B2Al2N3As (Pmm2) by r2SCAN => density of states within about 0.2 eV of the Fermi energy 0.171 states/eV per atom
HfZrO (P3m1, #156) by r2SCAN+rVV10 => density of states within about 0.2 eV of the Fermi energy 0.239 states/eV per atom, ⟨vF⟩ 6.505 10⁵ m/s
InAl2NAs2 (Cm, #8), at 12 GPa by r2SCAN => density of states within about 0.2 eV of the Fermi energy 0.053 states/eV per atom
PdNi5 (P-6m2, #187) by r2SCAN => density of states within about 0.2 eV of the Fermi energy 1.351 states/eV per atom, spin polarization near EF -76.44 %, largest local spin magnetic moment μ_spin 0.833 μ_B
CaZrCo2 (P4/mmm, #123), on the lattice of CaZrIr2 by LDA => density of states within about 0.2 eV of the Fermi energy 0.836 states/eV per atom, largest local spin magnetic moment μ_spin 0.000 μ_B
YScPt4Al2 (P-6m2, #187) by LDA => density of states within about 0.2 eV of the Fermi energy 0.530 states/eV per atom
LaYPtRh (Amm2, #38) by r2SCAN => density of states within about 0.2 eV of the Fermi energy 0.488 states/eV per atom, ⟨vF⟩ 5.217 10⁵ m/s, orientationally averaged unscreened plasma frequency 4.188 eV, orientation-averaged ρλ product 16.37 10⁻¹⁶ Ω m²
Ba2Zn3Al (Cm) by r2SCAN => density of states within about 0.2 eV of the Fermi energy 0.642 states/eV per atom
HfAgZn (P4/nmm, #129) by PBEsol => density of states within about 0.2 eV of the Fermi energy 0.509 states/eV per atom, VRH shear modulus G 43.11 GPa, polycrystalline Young's modulus (Hill) 115.2 GPa, elastic constant C11 157.9 GPa, elastic constant C12 79.89 GPa, elastic constant C13 110.3 GPa
L12 Ni3Sn (Pm-3m), +1.6% uniaxial strain along [001] by HSE06 => density of states within about 0.2 eV of the Fermi energy 0.397 states/eV per atom, ⟨vF⟩ 2.394 10⁵ m/s, energy relative to the unstrained structure 1.722 meV atom⁻¹, uniaxial stress (tension positive) 2.702 GPa
Zr3CoPtNiAl3 (P-6, #174) by r2SCAN+rVV10 => density of states within about 0.2 eV of the Fermi energy 0.430 states/eV per atom
CeFeGe3 (I4mm, #107), at 2.5 GPa by r2SCAN+rVV10 (remark: doubtful: the average over energy may be far from the value at the Fermi level itself, and can even change the other way) => density of states within about 0.2 eV of the Fermi energy 0.807 states/eV per atom
Fe4HfSi3 (P4/mmm, #123) by r2SCAN-L => density of states within about 0.2 eV of the Fermi energy 0.356 states/eV per atom
Sc2Pd3In2 (R-3m, #166) by N12 => density of states within about 0.2 eV of the Fermi energy 0.440 states/eV per atom
InAl3As3N (Pm) by AM05 => density of states within about 0.2 eV of the Fermi energy 0.092 states/eV per atom
Ga2In2N3As (Cm) by TASK => density of states within about 0.2 eV of the Fermi energy 0.100 states/eV per atom
MnCoIrSn (Pmmm, #47) by PBEsol => density of states within about 0.2 eV of the Fermi energy 0.699 states/eV per atom, ⟨vF⟩ 2.297 10⁵ m/s, spin polarization near EF 5.90 %, VRH shear modulus G 71.58 GPa, polycrystalline Young's modulus (Hill) 191.2 GPa, largest local spin magnetic moment μ_spin 3.430 μ_B
YPdAuAg (I-4m2) by r2SCAN => density of states within about 0.2 eV of the Fermi energy 0.488 states/eV per atom, ⟨vF⟩ 4.891 10⁵ m/s, orientationally averaged unscreened plasma frequency 4.614 eV, ħω_p,ab 4.815 eV, unscreened plasma frequency along c 4.182 eV, orientation-averaged ρλ product 14.30 10⁻¹⁶ Ω m²
rock-salt scandium monoselenide (Fm-3m, #225), +1.5% biaxial strain in the (110) plane, other dimensions held by HSE06 => density of states within about 0.2 eV of the Fermi energy 0.500 states/eV per atom, ⟨vF⟩ 8.064 10⁵ m/s, energy relative to the unstrained structure 5.865 meV atom⁻¹, ⟨σ∥⟩ (tension positive) 2.897 GPa
ZrAu4 (I4/m, #87), on the lattice of TiAu4 by PBEsol => density of states within about 0.2 eV of the Fermi energy 0.379 states/eV per atom
W2SiP (P4mm) by HSE12s => density of states within about 0.2 eV of the Fermi energy 0.241 states/eV per atom, ⟨vF⟩ 7.071 10⁵ m/s
BaAuZnGe2 (I4mm, #107) by HSEsol+SOC => density of states within about 0.2 eV of the Fermi energy 0.288 states/eV per atom
RuZn3 (Pmmm, #47) by rSCAN => density of states within about 0.2 eV of the Fermi energy 0.656 states/eV per atom, ⟨vF⟩ 4.323 10⁵ m/s
Ti2MoAlN2 (Imm2), at 16 GPa by vdW-DF-cx => density of states within about 0.2 eV of the Fermi energy 0.613 states/eV per atom
LaY3 (P-6m2, #187) by r2SCAN+SOC => density of states within about 0.2 eV of the Fermi energy 1.728 states/eV per atom, ⟨vF⟩ 2.310 10⁵ m/s
HfPtCuIn (F-43m) by HSE06 => density of states within about 0.2 eV of the Fermi energy 0.222 states/eV per atom, ⟨vF⟩ 5.723 10⁵ m/s
Hf4GaSi (I422, #97) by PBEsol => density of states within about 0.2 eV of the Fermi energy 0.656 states/eV per atom, VRH shear modulus G 83.58 GPa, polycrystalline Young's modulus (Hill) 208.3 GPa, elastic constant C11 220.1 GPa, elastic constant C12 87.40 GPa, elastic constant C13 92.90 GPa
Ca2Al3Ge (P-6m2) by PBEsol => density of states within about 0.2 eV of the Fermi energy 0.545 states/eV per atom, orientationally averaged unscreened plasma frequency 4.096 eV, ħω_p,ab 4.625 eV, unscreened plasma frequency along c 2.747 eV, orientation-averaged ρλ product 16.08 10⁻¹⁶ Ω m², ρλ perpendicular to the c-axis 13.09 10⁻¹⁶ Ω m²
LiSnP (P6_3mc, #186), on the lattice of LiZnP by LAK (remark: doubtful) => density of states within about 0.2 eV of the Fermi energy 0.357 states/eV per atom
MgSc2Ga (Fm-3m, #225) by LDA => density of states within about 0.2 eV of the Fermi energy 0.740 states/eV per atom, ⟨vF⟩ 2.593 10⁵ m/s
TiZrTaSe6 (P3m1, #156) by LDA (VWN) => density of states within about 0.2 eV of the Fermi energy 0.408 states/eV per atom
WNb (P21/m), on the lattice of TaNb by AM05 => density of states within about 0.2 eV of the Fermi energy 0.764 states/eV per atom, ⟨vF⟩ 5.522 10⁵ m/s